Computed values

interphase-boundary diffusion of N along the coincidence-matched Rh(111)/Ti(0001) interface, coincidence lattice with 16:13 surface cells, θ = 13.9°, ε(Ti) = 1.6%, 1.6% / RPBE (remark: the same calculation in r2SCAN missed its lab check; an idealized interface; the defect probably lies lower away from the interface; a lower state lies just beyond the searched zone) / energy of the interstitial N above the most stable state of N there: 0.00 eV